DFT results

According to DD-RSH-CAM, bromine at the sulfur position in 2H-MoS2 in #194 has a distance from the Br atom to its nearest neighbour, Mo (charge 0) of 2.58 Å, a displacement of the Br atom from the lattice site (charge 0) of 0.30 Å, a distance from the Br atom to its nearest neighbour, Mo (charge -1) of 2.65 Å and a displacement of the Br atom from the lattice site (charge -1) of 0.32 Å.